Computed values

1. a-InGaZnO (In:Ga:Zn = 5:1:6), O atom (bonded to 2 In, 1 Ga and 1 Zn at 1.86 to 2.48 Å), defect-free, quenched sample 7: LAK on r2SCAN geometries (remark: such values missed their lab check; a learned potential made the glass) quadrupole coupling C_Q of ¹⁷O 2.65 MHz